* TiSi2C3 (P3m1, trigonal), zirconium at the titanium position, 1/9 substitution: HSE06 hybrid DFT calculated largest Eg near the Fermi energy 1.796 eV, calculated energy separation between the highest filled and lowest empty states 1.796 eV
* Ta3FeS6 (P6322, hexagonal), ruthenium at the iron position, 1/4 substitution: PBEsol+DMFT largest persistent d-electron local moment in the paramagnet 0.515 μB, largest unscreened (instantaneous) d-shell local moment 1.575 μB
* ScMnGe (I4/mmm, tetragonal): PBEsol+SOC net magnetization 0.53 μB/atom
* juangodoyite Na2CuC2O6 (P21/c), Li substituting for Na, 1 in 8: DSH (remark: doubtful) calculated largest Eg near the Fermi energy 8.104 eV